Simulation summary

- rhombohedral MoS2, (0001) in-plane biaxial strain of -3%: PBE+D3(BJ) lattice strain perpendicular to the (0001) planes 1.654 %